Computed values

| Formula | Space group | Theory | Result |
|---|---|---|---|
| SrDy2CuO5 | #62 | r2SCAN+U | Vzz at the Sr nucleus 7.67 ×10²¹ V/m²; η of the EFG at Sr 0.61; magnitude of the Sr quadrupole coupling constant 56.5 MHz; Sr NQR frequency ν_NQR (highest line) 9.13 MHz; Vzz at the Cu nucleus -13.6 ×10²¹ V/m²; η of the EFG at Cu 0.02 |
| ZrAgAuZn | #216 | DFT-r2SCAN | mean Bader basin volume V_Bader of Zr 14.2 Å^3; mean Bader basin volume V_Bader of Ag 17.9 Å^3; mean Bader basin volume V_Bader of Au 22.4 Å^3; mean Bader basin volume V_Bader of Zn 15.6 Å^3 |